Computed values

Formula & Method & Remark & Reaction free energy with each gas at 1 bar (200 °C) [eV] \\
\hline
molybdenum film growth reaction Mo(C$_6$H$_6$)$_2$(g) + 6 CH$_3$CH$_2$OH(g) → Mo(s) + 6 CH$_3$CHO(g) + 6 C$_2$H$_4$(g) & rev-vdW-DF2 & this method missed its lab check, putting depositions too far uphill & 0.04 \\